Calculated properties

two-atom system of uncharged Br and Te in free space, state: lowest found, energy reference: free atoms | scalar-relativistic ωB97M-V (remark: not checked against measurements) | interatomic potential energy U(r) at r = 1.3 Å: 66.29 eV | interatomic potential energy U(r) at r = 1.4 Å: 44.30 eV | interatomic potential energy U(r) at r = 1.5 Å: 29.00 eV | interatomic potential energy U(r) at r = 1.6 Å: 18.37 eV | interatomic potential energy U(r) at r = 1.8 Å: 6.077 eV | interatomic potential energy U(r) at r = 2 Å: 0.546 eV
isolated neutral Te–Te atom pair, state: lowest found, energy reference: free atoms | scalar-relativistic ωB97M-V (remark: not checked against measurements) | interatomic potential energy U(r) at r = 1.4 Å: 62.55 eV | interatomic potential energy U(r) at r = 1.5 Å: 42.27 eV | interatomic potential energy U(r) at r = 1.6 Å: 28.05 eV | interatomic potential energy U(r) at r = 1.8 Å: 10.90 eV | interatomic potential energy U(r) at r = 2 Å: 2.556 eV | interatomic potential energy U(r) at r = 2.2 Å: -1.165 eV